Simulation summary

* monoclinic ZrO2, Nb_Zr-Y_Zr pair, charge +1, spin 1/2, about C1 symmetry, nucleus: Nb with 7 O at 1.89 to 2.28 Å, part of the defect, 3.69 Å from the atom with the most spin: DD-PBE0 on HSE06 geometries (remark: transition-metal guests' couplings missed their lab check) ⁹³Nb Fermi contact hyperfine coupling a_iso -1.99 MHz, anisotropic hyperfine constant b of ⁹³Nb (A∥ = a + 2b) 0.37 MHz